Simulation summary

Calculations on B2AsP [I-42d] with evGW0 from r2SCAN yield a minimum direct band gap (evGW0) of 2.24 eV.